First-principles data

| Formula | System | Method | Remark | Result |
|---|---|---|---|---|
| a regular Zn-O bond near the interface of amorphous HfO2 on amorphous InGaZnO4 | 0.4 Å into the amorphous HfO2 from interface 1, total charge 0, reaction: among the atoms of Zn-O + HF, a step that breaks Ga-O, Ga-O, Zn-O, Zn-O, O-H, Hf-O and Hf-O and forms Zn-O, O-H and Hf-O | RPBE + transition-state theory with a kT/h prefactor | one path at one site in one model; a more direct path may be much lower; more than one step, with one saddle converged; not checked against measurements | log10 of the ZPE-corrected forward rate constant in s⁻¹ at 125 °C -6.9; log10 of the ZPE-corrected forward rate constant in s⁻¹ at 400 °C 1.4; log10(k$_{rev}$/s⁻¹) with zero-point energy correction at 125 °C -6.5; log10(k$_{rev}$/s⁻¹) with zero-point energy correction at 400 °C 1.7 |
| rock salt Al0.83Sc0.17N with La on 4.17% of the cation sites | stress-free, one quasi-random Al38Sc8La2N48 cell | PBEsol | not checked against measurements | lattice constant a 4.208 angstrom |
| clean W(110) | reaction [C8H17O3P]H* + HfCp(NMe2)3 → [C8H17O3P]Hf(C5H5)(NMe2)2* + HNMe2 (HfCp(NMe2)3 = (cyclopentadienyl)tris(dimethylamido)hafnium) at a full inhibitor layer of octylphosphonic acid (bound by OctPO3H2 → PC8H18O3* + ½ H2; 5.4 per nm²), less one molecule per cell,, 1.48 nm² supercell, gas pressure 10 Pa | transition-state theory on optB88-vdW//r2SCAN+rVV10 | not checked against measurements; from a constrained structure, not a true saddle; the reference layer relaxed to a lower form; with estimated vibrations | activation energy for reaction out of the adsorbed state from the Arrhenius equation at 250 °C 7.31 eV; log10 of the forward rate constant from the adsorbed state (s⁻¹) at 250 °C -62.2; base-10 logarithm of the reactive sticking coefficient, 250 °C -73.6 |
| chlorine interstitial defect in a-In-Ga-O, In/Ga = 1/2 | site where it sits as a chloride ion in charge state -1, Cl bonded to two Ga atoms at 2.27 and 2.61 Å, E$_{F}$ at the CBM, relative to ½Cl$_{2}$ | r2SCAN | a learned potential made the glass; not checked against measurements; one site in one model | E^f (q = -1) -0.64 eV |